Computed values

- Sc2RuIn (space group P4/mmm): PET-OMAD-S (machine-learned potential) lowest optical phonon frequency at Γ (imaginary shown as negative) 112.3 cm^-1
- Cs2K2ZnSb2 (space group R-3m): DFT-LDA average electron effective mass 0.23 m_e
- ScRhNiLi (space group F-43m): HSE calculated electronic band gap 0.00 eV
- Sr2SnO2Se2 (space group C2/m): r2SCAN+D3(BJ)-ATM mean clamped-ion dielectric constant 5.263, direction-averaged n(0) 2.294
- PbSnSSe (space group R3m), +0.8% biaxial strain in the (0001) plane: r²SCAN (remark: doubtful: the gap is so narrow that the bands may be crossed or inverted) calculated electronic band gap 0.08 eV
- Rb2ZnGeS4 (space group I-42m), using the Rb2ZnGeSe4 cell parameters: HSE calculated Eg (direct) 3.515 eV
- CuAl3 (space group Pm-3m), using the TiAl3 cell parameters: SCAN+rVV10 DOS near EF (about ±0.2 eV) 0.363 states/eV per atom, average Fermi velocity 12.29 10⁵ m/s
- In3BP3Sb (space group Amm2): HSE polycrystalline longitudinal elastic wave velocity vl 5.034 km s⁻¹, aggregate shear-wave velocity VS 2.859 km s⁻¹, Debye characteristic temperature from elastic data 329.9 K
- Ga4NP2As (space group R3m), at 6 GPa: GGA-PBEsol (remark: without LO-TO splitting) ω_max(Γ) 597 cm^-1
- ordered In0.75Ga0.25S (space group Cmcm): HSE calculated Eg (direct) 1.678 eV
- Cs2CaMgAs2 (space group P-4m2): HISS atomic volume 33.8 A^3/atom
- La2SeSO6Cl2 (space group Pm): r²SCAN mean clamped-ion dielectric constant 2.825, direction-averaged n(0) 1.681
- Rh2PdAuNi4Ge4 (space group I4mm): MACE-MPA-0 (machine-learned potential) atomic volume 13.8 A^3/atom
- L12 Fe3Ga (space group Pm-3m), +1.5% shear strain between [001] and [110]: r2SCAN+rVV10 DOS near EF (about ±0.2 eV) 0.389 states/eV per atom, average Fermi velocity 3.566 10⁵ m/s, spin polarization around the Fermi energy -46.17 %, highest spin magnetic moment among all atomic sites 2.542 μ_B, strain energy Es 1.132 meV atom⁻¹, shear stress component 2.045 GPa [experimental value: unstrained Fe3Ga (Fm-3m): ordered moment 1.5 μB (for Fe, 298 K, site A)]
- ZrSi3C4 (space group Amm2): GGA-PBEsol total (electronic + ionic) dielectric constant 15.7
- HfSnO4 (space group I4_1/a): vdW-DF-cx atomic volume 11.5 A^3/atom
- Ag2CdSnS3Se (space group Cm): PET-MAD-S 1.6 (machine-learned potential) isotropic shear modulus μ (Hill approximation) 12.86 GPa, VRH-averaged elastic modulus E 35.61 GPa, Voigt-Reuss-Hill Poisson ratio ν_VRH 0.384, polycrystalline longitudinal elastic wave velocity vl 3.659 km s⁻¹, aggregate shear-wave velocity VS 1.589 km s⁻¹, Debye characteristic temperature from elastic data 181.9 K
- SnTi3C2Ge2 (space group Pmm2): SOGGA atomic volume 17.7 A^3/atom
- MgHfN2 (space group R-3m), -0.5% axial strain in the [0001] direction: r²SCAN lattice constant a 3.175 Å, cell length c 15.23 Å, density ρ 8.649 g cm⁻³, nearest-neighbor distance averaged over all atoms 2.211 Å, d_min(Hf–first shell) 2.193 Å, longest Hf–neighbour distance in the first coordination sphere 2.193 Å
- Cd3In3Bi3SeS2 (space group Cm): r²SCAN (remark: without LO-TO splitting) ω_max(Γ) 261 cm^-1
- Pb4SSe2Te (space group P2/m), -0.8% biaxial strain in the (001) plane: GFN1-xTB (tight binding) (remark: without LO-TO splitting) ω_max(Γ) 226 cm^-1
- BaZn2As2 (space group P4/mmm): PET-MAD-S 1.6 (machine-learned potential) (remark: doubtful: it relaxed to a cell whose proportions differ from the given one's by over 8%) lowest optical phonon frequency at Γ (imaginary shown as negative) 34.99 cm^-1
- Al4GaN3O3 (space group Pmm2): HSE formation energy from the elements -1.98 eV atom⁻¹
- In2S2Se (space group R-3m): SG4 (remark: doubtful: it includes the strain energy of another functional's geometry) formation energy from the elements -0.50 eV atom⁻¹
- In4Al2P3Sb3 (space group P3m1), +0.8% uniaxial strain along [11-20]: MACE-MPA-0 (machine-learned potential) strain energy Es 0.357 meV atom⁻¹, uniaxial stress (+ tensile, − compressive) 0.492 GPa
- YAuO2 (space group R-3m): GGA-PBEsol average electron effective mass 0.38 m_e
- HgGa2S2Se2 (space group C2), pressure: 3 GPa: mTASK calculated Eg (direct) 2.506 eV
- Be2Mg3Se5 (space group R3m): rev-vdW-DF2 average electron effective mass 0.20 m_e
- Al4S2Te3Se (space group P1): GGA-PBEsol calculated electronic band gap 2.15 eV
- RbLiSeO4 (space group F-43m): MACE-MPA-0+D3(BJ) (machine-learned potential) isotropic shear modulus μ (Hill approximation) 9.39 GPa, VRH-averaged elastic modulus E 26.07 GPa, C11 42.16 GPa, C12 36.83 GPa, C44 20.26 GPa, Voigt-Reuss-Hill Poisson ratio ν_VRH 0.388
- alpha-quartz SiO2: DFT-LDA formation energy from the elements -3.16 eV atom⁻¹ [experimental value: formation enthalpy -910.94 kJ/mol (alpha, 298 K)]
- InAu2AsS4 (space group P1), using the InAu2AsSe4 cell parameters: evGW0@r2SCAN calculated electronic band gap 2.17 eV